DFT results

- YTaAl (P4/nmm): optB88-vdW average DOS within approximately ±0.2 eV of the Fermi level 0.832 states/eV per atom